Simulation summary

| Formula | Case | Method | Remark | ²H quadrupole coupling constant C_Q [MHz] | Quadrupolar asymmetry |
|---|---|---|---|---|---|
| low-density amorphous structure of InGaZnO4 at 5.24 grams per cubic centimetre | H atom (of a hydroxyl; nearest O at 0.969 and 2.64 Å; its O has Zn at 2.03 Å (which has 4 O), Zn at 2.05 Å (4 O), In at 2.15 Å (5 O)) at an O vacancy holding two H (charge +2; as one H on metal and a hydroxyl; the missing O was bonded to 2 Ga and 1 Zn; nearest metals Ga at 1.8 Å, Zn at 2.0 Å, Ga at 2.7 Å, Zn at 3.1 Å and Zn at 3.6 Å) | LAK on r2SCAN geometries | such values missed their lab check, which had only other elements; a learned potential made the glass | 0.292 | 0.04 |